DFT results

r²SCAN, from the optical spectrum predicts that Bi2 Ca1 Rh1 in Cmcm has a free-carrier plasma energy of 3.55 eV. r²SCAN, from the optical spectrum gives Mo2 Nb4 W3 in P-3m1 a free-carrier plasma energy of 6.90 eV. r²SCAN, from the optical spectrum gives C3 Mg1 Zr4 in R-3m a free-carrier plasma energy of 2.67 eV. r²SCAN, from the optical spectrum gives Ir1 Nd1 Si3 in I4mm a free-carrier plasma energy of 4.11 eV. PBEsol, from the optical spectrum predicts that Fe1 V3 in Pm-3n (wavelength: 633, thickness: 10) has a free-carrier plasma energy of 4.29 eV. PBEsol, from the optical spectrum gives N2 Si1 Ti3 in P63/mmc (wavelength: 633, thickness: 10) a free-carrier plasma energy of 3.18 eV. r²SCAN+rVV10, from the optical spectrum gives Cu1 Ga2 Te4 in I-42m a free-carrier plasma energy of 2.94 eV. r²SCAN, from the optical spectrum predicts that Sn1 Te2 in P-3m1 has a free-carrier plasma energy of 6.45 eV. r²SCAN+rVV10, from the optical spectrum gives Ti4MoC4N in R-3m a free-carrier plasma energy of 4.19 eV. r²SCAN, from the optical spectrum predicts that Fe3Ge in Pm-3m has a free-carrier plasma energy of 5.41 eV. r²SCAN, from the optical spectrum predicts that Ge2 Pr3 Ru1 in Pnma has a free-carrier plasma energy of 1.51 eV. r²SCAN, from the optical spectrum gives Pd3 Te2 in Cmcm a free-carrier plasma energy of 4.85 eV. r²SCAN+rVV10, from the optical spectrum predicts that Sc3 Se4 in C2/m has a free-carrier plasma energy of 2.93 eV. r²SCAN, from the optical spectrum gives In2 Mg5 Sr1 in Immm a free-carrier plasma energy of 4.47 eV. r²SCAN, from the optical spectrum gives Cu7 Ge1 in Fm-3m a free-carrier plasma energy of 6.26 eV. r²SCAN, from the optical spectrum gives B6 Hf2 Y1 in P6/mmm a free-carrier plasma energy of 5.31 eV. r²SCAN+rVV10, from the optical spectrum predicts that Cu1 Li2 Sn2 in I41/amd has a free-carrier plasma energy of 5.17 eV. r²SCAN, from the optical spectrum gives K2NiF4-type Ba2RuO4 a free-carrier plasma energy of 1.23 eV. r²SCAN, from the optical spectrum predicts that La1 Pd1 Sn1 in Pnma has a free-carrier plasma energy of 2.82 eV. r²SCAN, from the optical spectrum gives Ga3 La3 Ni2 in Cmcm a free-carrier plasma energy of 3.10 eV. r²SCAN, from the optical spectrum gives Cu2 Mg1 in P63/mmc a free-carrier plasma energy of 7.09 eV. r²SCAN, from the optical spectrum gives InNb2S4 in Imm2 (wavelength: 1240, thickness: 10) a free-carrier plasma energy of 2.26 eV. r²SCAN, from the optical spectrum predicts that Sc3Ti2N4 in P-3m1 has a free-carrier plasma energy of 2.92 eV. r²SCAN, from the optical spectrum gives Fe1 Ga3 Rh4 in P4/mmm a free-carrier plasma energy of 2.42 eV. r²SCAN, from the optical spectrum gives Ag5 Ca2 in Ibam a free-carrier plasma energy of 4.46 eV. r²SCAN, from the optical spectrum gives Pd1 Sc1 Zn1 in Cmcm a free-carrier plasma energy of 4.91 eV. r²SCAN, from the optical spectrum predicts that Rh7Pt2 in P-31m has a free-carrier plasma energy of 8.20 eV. r²SCAN, from the optical spectrum gives HfRhSn in P-62c a free-carrier plasma energy of 1.89 eV. r²SCAN+rVV10, from the optical spectrum predicts that Mg3 O2 Sc9 in P-3m1 has a free-carrier plasma energy of 2.23 eV. PBEsol, from the optical spectrum gives In1 Te4 Zr2 in P2/m (wavelength: 555, thickness: 200) a free-carrier plasma energy of 3.02 eV. r²SCAN+rVV10, from the optical spectrum gives In3 Se2 in R-3m a free-carrier plasma energy of 3.79 eV. r²SCAN, from the optical spectrum gives Ge1 Os1 Sc1 in P-62m a free-carrier plasma energy of 2.64 eV.